RPBE against the same mixture relaxed again gives TmPtGe2 in Immm (compare: mixture) an E_RPBE(compound) − E_RPBE(competing-phase mixture) of 37 meV/atom.
RPBE against the same mixture relaxed again gives Sc4PtAl in F-43m (compare: mixture) an E_RPBE(compound) − E_RPBE(competing-phase mixture) of 8 meV/atom.
RPBE against the same mixture gives K2Ni12As7 in P-6 (compare: mixture) an E_RPBE(compound) − E_RPBE(competing-phase mixture) of 73 meV/atom.